Simulation summary

[r²SCAN] MgHg4S3Te2 (R3m): lowest optical-branch frequency at the BZ center (negative for an imaginary mode) = 15.73 1/cm
[PBEsol] Sc3Sb2Se (Immm): lowest optical-branch frequency at the BZ center (negative for an imaginary mode) = 58.79 1/cm
[PBEsol] Ag1 Ca1 La1 Mg1 (F-43m): lowest optical-branch frequency at the BZ center (negative for an imaginary mode) = 70.02 1/cm
[HSE06] Ba2CoAgC (P4/mmm), at 1.5 GPa: lowest optical-branch frequency at the BZ center (negative for an imaginary mode) = 28.49 1/cm
[PBEsol] Au4 Ca2 Ga1 In2 Zn1 (C222): lowest optical-branch frequency at the BZ center (negative for an imaginary mode) = 30.01 1/cm
[r²SCAN] SrCaSc4O8 (F-43m): lowest optical-branch frequency at the BZ center (negative for an imaginary mode) = 156.2 1/cm
[rev-vdW-DF2] Al5 As4 P1 (I-4m2): lowest optical-branch frequency at the BZ center (negative for an imaginary mode) = 74.14 1/cm
[PET-MAD-S 1.6 (machine-learned potential)] Ti3Pd5 (P4/mmm): lowest optical-branch frequency at the BZ center (negative for an imaginary mode) = 62.00 1/cm